Simulation summary

r2SCAN+rVV10 with HSE06 band edges predicts that KDyS2 (0001) deposited on CuGaSe2 (101) (remark: 4f levels left out) has an Ev(KDyS2) - Ev(CuGaSe2) of 1.09 eV and an Ec(KDyS2) - Ec(CuGaSe2) of 2.89 eV.
r2SCAN+rVV10 with HSE06 band edges predicts that Fm-3m GeTe(100) on Fm-3m SrS(100) has an Ev(GeTe) - Ev(SrS) of 2.03 eV and an Ec(GeTe) - Ec(SrS) of -1.10 eV.
r2SCAN+rVV10 with HSE06 band edges predicts that CdTe (110) deposited on La2Zr2O7 (110) has an Ev(CdTe) - Ev(La2Zr2O7) of 2.44 eV and an Ec(CdTe) - Ec(La2Zr2O7) of -1.82 eV.
r2SCAN+rVV10 with HSE06 band edges predicts that LaTaO4 (100) deposited on YScO3 (001), coincidence cell 2 has an Ev(LaTaO4) - Ev(YScO3) of -1.53 eV and an Ec(LaTaO4) - Ec(YScO3) of -2.83 eV.
r2SCAN+rVV10 with HSE06 band edges predicts that Pnma SnS(100) on Fd-3m Si(110), fit 2 has an Ev(SnS) - Ev(Si) of -0.0747 eV and an Ec(SnS) - Ec(Si) of 0.0383 eV.
r2SCAN+rVV10 with HSE06 band edges predicts that Fm-3m BaF2(111) on Pcca BiGaO3(001) has an Ev(BaF2) - Ev(BiGaO3) of -2.65 eV and an Ec(BaF2) - Ec(BiGaO3) of 3.25 eV.
r2SCAN+rVV10 with HSE06 band edges gives LaBr3 (10-10) deposited on Si (111) an Ev(LaBr3) - Ev(Si) of -2.53 eV and an Ec(LaBr3) - Ec(Si) of 0.758 eV.
r2SCAN+rVV10 with HSE06 band edges predicts that R-3c InF3(01-12) on P3121 Se(10-10), fit 2 has an Ev(InF3) - Ev(Se) of -4.94 eV and an Ec(InF3) - Ec(Se) of -0.0768 eV.